magnesium oxide (100) [Fm3̄m] covered by germanium telluride (112̄0) [R3m] by r2SCAN+rVV10 -> work of separation 0.358 J/m², shortest distance across 3.20 Å, interface dipole 0.141 eV
iridium(110) [Fm3̄m] covered by YGe₃(010) [Cmcm] by r2SCAN+rVV10 -> work of separation 4.73 J/m², shortest distance across 2.35 Å, contact potential -0.0927 eV